Calculated properties

1. NaAgGaF<sub>6</sub> (P4<sub>2</sub>nm): HSE06 calculated direct gap E<sub>g</sub>^dir 2.48 eV
2. Sc<sub>3</sub>Rh<sub>2</sub>IrSn<sub>3</sub> (P-62m): r2SCAN CIELAB lightness 77, colour parameter a* -2, b* 5, chroma in the CIE L*a*b* colour space 5
3. magnesium monoxide (Ibam): r2SCAN m<sub>h</sub>* along c 0.56 mₑ, hole effective mass along the b axis 2.1 mₑ, effective hole mass parallel to a 2.4 mₑ
4. LaMoN<sub>3</sub> (P2<sub>1</sub>/m): r2SCAN principal component of the electric field gradient at the lanthanum site -14.2 ×10²¹ V/m², η<sub>Q</sub>(La) 0.95, magnitude of the La quadrupole coupling constant 70.6 MHz, frequency of the uppermost La NQR line 13.7 MHz, principal component of the electric field gradient at the molybdenum site -7.69 ×10²¹ V/m², η<sub>Q</sub>(Mo) 0.20